Calculations on orthorhombic Cu4LaCa (Immm) with r²SCAN yield a Drude plasma frequency in the a direction of 5.0 eV, a Drude plasma frequency along b of 4.6 eV and a plasma energy along the c axis of 3.6 eV.

With r2SCAN+rVV10, we obtain for monoclinic Hg3Tl2S4 (C2/c) (T/K = 300) an a-axis lattice thermal conductivity of 0.53 W m-1 K-1, a lattice thermal conductivity along the b axis of 0.61 W m-1 K-1 and a lattice thermal conductivity along the c axis of 0.45 W m-1 K-1.